{"formula": "ScAl3(110)/AlInP2(100) [zincblende (110)] interface", "xc": "r2SCAN+rVV10", "remark": "this method failed a lab check: work of separation", "W_sep [J m⁻²]": 1.88}